LAK on r2SCAN geometries run on amorphous In-Ga-Zn oxide (In:Ga:Zn = 1:3:6), Ga atom (bonded to 4 O; 3.75 Å from the defect) at interstitial H (charge +1; as a hydroxyl; nearest metals Ga at 2.4 Å, Zn at 2.4 Å, Ga at 2.6 Å, In at 2.9 Å and Ga at 3.1 Å) (remark: such values missed their lab check; a learned potential made the glass) finished: ⁷¹Ga quadrupolar coupling constant C_Q = -24.1 MHz
HSE06 on r2SCAN geometries run on amorphous In-Ga-Zn oxide (In:Ga:Zn = 3:1:2), Ga atom (bonded to 4 O; 3.50 Å from the defect) at an O vacancy holding one H (charge +1; as H on metal; the missing O was bonded to 2 In and 1 Ga; nearest metals Ga at 1.8 Å, In at 2.2 Å, In at 2.4 Å, Ga at 3.4 Å and Zn at 3.5 Å) (remark: such values missed their lab check; a learned potential made the glass; the sign means little, as η is near 1) finished: ⁷¹Ga quadrupolar coupling constant C_Q = -11.9 MHz
LAK on r2SCAN geometries run on amorphous InGaZnO4 of low density (5.53 g/cm³), Ga atom (bonded to 4 O; 3.88 Å from the defect) at an O vacancy holding two H (charge 0; as two H on metals; the missing O was bonded to 3 In and 1 Ga; nearest metals Ga at 1.9 Å, In at 2.3 Å, In at 2.4 Å, In at 2.8 Å and In at 3.6 Å) (remark: such values missed their lab check; a learned potential made the glass; includes a lasting rearrangement of the glass) finished: ⁷¹Ga quadrupolar coupling constant C_Q = 21.1 MHz
HSE06 on r2SCAN geometries run on amorphous Ga2O3, Ga atom (neighbours O at 1.82, 1.84, 1.86 and 1.91 Å; nearest metal Ga at 2.97 Å; 2.85 Å from the defect) at an O vacancy (charge +2; the missing O was bonded to 3 Ga; nearest metals Ga at 2.6 Å, Ga at 2.8 Å, Ga at 2.8 Å, Ga at 3.0 Å and Ga at 3.2 Å) (remark: such values missed their lab check; a learned potential made the glass; the sign means little, as η is near 1) finished: ⁷¹Ga quadrupolar coupling constant C_Q = -20.1 MHz, electric-field-gradient (EFG) asymmetry η = 0.94
r2SCAN run on amorphous In-Ga-O with In:Ga = 1:5, Ga atom (bonded to 4 O; 2.43 Å from the defect) at an O vacancy holding two H (charge +2; as one H on metal and a hydroxyl; the missing O was bonded to 1 In and 3 Ga; nearest metals Ga at 1.9 Å, Ga at 2.2 Å, Ga at 2.3 Å, In at 2.5 Å and Ga at 3.6 Å) (remark: such values missed their lab check; a learned potential made the glass) finished: ⁷¹Ga quadrupolar coupling constant C_Q = -20.4 MHz, electric-field-gradient (EFG) asymmetry η = 0.78
LAK on r2SCAN geometries run on amorphous indium gallium zinc oxide with an atomic ratio of In:Ga:Zn = 3:2:1, Ga atom (bonded to 4 O at 1.81 to 1.87 Å), quenched, defect-free, sample ID 1 (remark: such values missed their lab check; a learned potential made the glass) finished: ⁷¹Ga quadrupolar coupling constant C_Q = -15.4 MHz
r2SCAN run on amorphous indium gallium zinc oxide with an atomic ratio of In:Ga:Zn = 2:1:1, Ga atom (bonded to 4 O at 1.80 to 1.91 Å) (the lower in coupling of 2 such), quenched, defect-free, sample ID 1 (remark: such values missed their lab check; a learned potential made the glass) finished: ⁷¹Ga quadrupolar coupling constant C_Q = 16.2 MHz, electric-field-gradient (EFG) asymmetry η = 0.57
HSE06 on r2SCAN geometries run on amorphous In-Ga-O with In:Ga = 1:1, Ga atom (bonded to 4 O; to 5 O without the defect; 2.65 Å from the defect) at an O vacancy holding one H (charge -1; as H on metal; the missing O was bonded to 3 In and 1 Ga; nearest metals Ga at 1.7 Å, In at 1.8 Å, In at 2.5 Å, Ga at 3.6 Å and Ga at 3.7 Å) (remark: such values missed their lab check; a learned potential made the glass; metals trap two of the electrons, and in HSE06 such forms are almost never as stable as charge +1) finished: ⁷¹Ga quadrupolar coupling constant C_Q = 27.2 MHz
LAK on r2SCAN geometries run on amorphous indium gallium zinc oxide with an atomic ratio of In:Ga:Zn = 3:1:1, Ga atom (bonded to 4 O; 3.07 Å from the defect) at interstitial H (charge -1; as H on metal; nearest metals Ga at 1.6 Å, Ga at 2.1 Å, Ga at 3.1 Å, In at 3.2 Å and In at 3.2 Å) (remark: such values missed their lab check; a learned potential made the glass; usually not the lowest form at this charge) finished: ⁷¹Ga quadrupolar coupling constant C_Q = -26.0 MHz
LAK on r2SCAN geometries run on amorphous Ga-Zn-O with Ga:Zn = 2:1, Ga atom (neighbours O at 1.82, 1.90 and 1.91 Å; H at 1.58 Å; nearest metal Ga at 3.23 Å; 1.58 Å from the defect) at an O vacancy holding two H (charge 0; as two H on metals; the missing O was bonded to 3 Ga; nearest metals Ga at 1.9 Å, Ga at 2.0 Å, Ga at 2.4 Å, Ga at 3.3 Å and Ga at 3.4 Å) (remark: such values missed their lab check; a learned potential made the glass) finished: ⁷¹Ga quadrupolar coupling constant C_Q = -14.6 MHz, electric-field-gradient (EFG) asymmetry η = 0.33
r2SCAN run on amorphous In-Ga-Zn oxide (In:Ga:Zn = 1:2:1), Ga atom (bonded to 4 O; 2.82 Å from the defect) at interstitial H (charge -1; as H on metal; nearest metals Zn at 1.7 Å, Ga at 1.9 Å, Ga at 2.5 Å, Ga at 2.8 Å and Zn at 3.1 Å) (remark: such values missed their lab check; a learned potential made the glass; usually not the lowest form at this charge; includes a lasting rearrangement of the glass; the sign means little, as η is near 1) finished: ⁷¹Ga quadrupolar coupling constant C_Q = 13.3 MHz, electric-field-gradient (EFG) asymmetry η = 0.91
LAK on r2SCAN geometries run on amorphous indium gallium zinc oxide with an atomic ratio of In:Ga:Zn = 2:2:1, Ga atom (bonded to 4 O; 3.10 Å from the defect) at interstitial H (charge -1; as a hydroxyl; nearest metals Zn at 2.5 Å, Ga at 2.5 Å, In at 2.8 Å, Zn at 2.8 Å and In at 3.0 Å) (remark: such values missed their lab check; a learned potential made the glass; metals trap two of the electrons, and in HSE06 such forms are almost never as stable as charge +1) finished: ⁷¹Ga quadrupolar coupling constant C_Q = -12.8 MHz
LAK on r2SCAN geometries run on amorphous Ga-Zn oxide (Ga:Zn = 5:1), Ga atom (neighbours O at 1.82, 1.85 and 1.86 Å; H at 1.60 Å; nearest metal Zn at 3.10 Å; 1.6 Å from the defect) at an O vacancy holding one H (charge +1; as H on metal; the missing O was bonded to 2 Ga and 2 Zn; nearest metals Ga at 1.9 Å, Zn at 2.0 Å, Zn at 2.3 Å, Ga at 2.4 Å and Ga at 3.2 Å) (remark: such values missed their lab check; a learned potential made the glass) finished: ⁷¹Ga quadrupolar coupling constant C_Q = -17.2 MHz, electric-field-gradient (EFG) asymmetry η = 0.69
r2SCAN run on amorphous indium gallium zinc oxide with an atomic ratio of In:Ga:Zn = 1:4:1, Ga atom (bonded to 4 O; 2.92 Å from the defect) at interstitial H (charge -1; as H on metal; nearest metals Ga at 1.5 Å, Zn at 1.7 Å, Ga at 2.9 Å, Ga at 3.3 Å and Ga at 3.4 Å) (remark: such values missed their lab check; a learned potential made the glass; usually not the lowest form at this charge) finished: ⁷¹Ga quadrupolar coupling constant C_Q = -7.8 MHz, electric-field-gradient (EFG) asymmetry η = 0.53
LAK on r2SCAN geometries run on amorphous indium gallium zinc oxide with an atomic ratio of In:Ga:Zn = 2:1:2, Ga atom (bonded to 4 O at 1.78 to 1.90 Å), quenched, defect-free, sample ID 2 (remark: such values missed their lab check; a learned potential made the glass) finished: ⁷¹Ga quadrupolar coupling constant C_Q = -23.5 MHz
HSE06 on r2SCAN geometries run on amorphous In-Ga-Zn oxide (In:Ga:Zn = 1:1:4), Ga atom (bonded to 4 O; 3.89 Å from the defect) at interstitial H (charge -1; as a hydroxyl; nearest metals Zn at 2.2 Å, Zn at 2.3 Å, In at 2.5 Å, Zn at 2.7 Å and Zn at 2.9 Å) (remark: such values missed their lab check; a learned potential made the glass; metals trap two of the electrons, and in HSE06 such forms are almost never as stable as charge +1; includes a lasting rearrangement of the glass) finished: ⁷¹Ga quadrupolar coupling constant C_Q = 15.2 MHz